Simulation summary

## RbBrF<sub>2</sub> in R-3m
r²SCAN+rVV10 results
formation enthalpy: -1.89 eV atom⁻¹

## KSn<sub>2</sub>Ta<sub>3</sub>O<sub>10</sub> in P4/mmm
DFT (r2SCAN) results
remark: or more
heaviest principal electron mass: 50 mₑ
largest principal effective mass of holes: 50 mₑ

## Na4Au3 in I-43d
DFT-PBEsol results
volumetric mass density: 6.91 g/cc
electronic DOS g(E<sub>F</sub>): 0.37 per eV per atom

## BaPtP in P2<sub>1</sub>3
r²SCAN+rVV10 results
magnetic moment: 0.00 Bohr magnetons per atom

## Zn<sub>2</sub>TaN<sub>3</sub> in Cmc2<sub>1</sub>
DFT (r2SCAN) results
volumetric mass density: 7.78 g/cc
energy relative to the most stable decomposition products: -107 meV atom⁻¹
cohesive energy E<sub>c</sub>: 4.90 eV atom⁻¹

## PbZrS<sub>3</sub> in Pnma
DFT (r2SCAN) results
optical permittivity ε<sub>opt</sub>: 10.77
frequency of the softest optical mode at the Brillouin-zone center: 30 cm-1
top of the phonon spectrum at Γ with the LO–TO correction applied: 399 cm-1
average frequency ω<sub>avg</sub> of the polar lattice vibrations: 85 cm-1

## Ca<sub>3</sub>GeN in Pnma
r²SCAN+rVV10 results
magnetic moment: 0.00 Bohr magnetons per atom

## GeTe<sub>3</sub>I<sub>2</sub> in P-3m1
rev-vdW-DF2 results
formation enthalpy: -0.12 eV atom⁻¹

## SrNiSi<sub>3</sub> in I4mm
DFT (r2SCAN) results
G: 63 GPa
Young's modulus E: 155 GPa

## Y<sub>2</sub>C<sub>2</sub>I in C2/c
DFT (r2SCAN) results
r.m.s. velocity on the Fermi surface: 5.29 10⁵ m/s
intermediate plasma frequency ω<sub>p</sub> normalized to the smallest ω<sub>p</sub>: 2.5

## LiPtBi in F-43m
DFT (r2SCAN) results
magnetic moment: 0.00 Bohr magnetons per atom

## CuBeSi in F-43m
DFT (r2SCAN) results
bulk resistivity at room temperature: 8.4 micro-ohm cm